Si(100)-(2×1) slab with one OH at the same end of every dimer in a row and one H at the opposite end, surface O atom (bonded to H and Si, and to Ta of the adsorbate; donating an H bond to O; 0.1 Å below the adsorbate-free surface's top heavy atom) beside intact adsorbed TaCl5, 0.85 nm⁻² coverage by HSE06 ΔSCF on r2SCAN+rVV10 geometries (remark: its lab check passed, but had no case like this) -> core-level O 1s binding energy (from the vacuum level of the adsorbate-free surface, calibrated to one measured line) 537.27 eV
pseudomorphic W film on TiN(111), with the next N layer fully replaced by O by r2SCAN+rVV10 (remark: this method missed its lab check on wetting; an idealized termination) -> energy per atom to add monolayer 1 from the unstrained bulk metal (negative if it wets) 2.67 eV, energy per atom to add monolayer 2 from the unstrained bulk metal -0.01 eV, energy per atom to add monolayer 3 from the unstrained bulk metal 0.72 eV, change in surface energy from the first monolayer, against the bulk metal 5.54 J/m², binding energy per atom of the first monolayer against free atoms (positive if bound) 5.68 eV